First-principles data

Compound, Symmetry, Method, Result
tetragonal MgCu₅In₂, "P4/mmm, tetragonal", r2SCAN meta-GGA, partial DOS of Cu 3d states at EF per eV and Cu atom 0.077; partial DOS of In 5s states at EF per eV and In atom 0.069; partial DOS of In 5p states at EF per eV and In atom 0.44
tetragonal WNi₂Ru, "P4/mmm, tetragonal", r2SCAN meta-GGA, bare intraband plasma frequency ħω_p 4.28 eV; smallest principal Drude plasma energy ħω_p 4.18 eV; first (lowest) plasmon energy 9.56 eV; localised surface plasmon Q factor (−ε1/ε2) for 633 nm light 0.12; αs (opaque sample) 34 %; daylight transmittance of a 10 nm film 11 %
monoclinic ordered Na₁.₅Li₀.₅ZrSe₃, "C2/m, monoclinic", r2SCAN meta-GGA, density of states effective mass for electrons 0.85 mₑ; effective density of states for electrons at T = 300 K 2e+19 cm⁻³; energy separation between the two lowest conduction bands 0.22 eV; hole eff. mass 0.69 mₑ; density of states effective mass of holes 1.4 mₑ; effective DOS Nv (T = 300 K) 4e+19 cm⁻³
orthorhombic Y₅In₂Ge₂, "Cmce, orthorhombic", r2SCAN meta-GGA, zz component of the In electric-field-gradient tensor in its principal axis system 15.2 ×10²¹ V/m²; EFG asymmetry parameter η at the In site 0.49; unsigned quadrupole coupling constant (QCC) of In 283 MHz; In NQR frequency ν_NQR (highest line) 46.3 MHz; zz component of the Ge electric-field-gradient tensor in its principal axis system 4.92 ×10²¹ V/m²; EFG asymmetry parameter η at the Ge site 0.32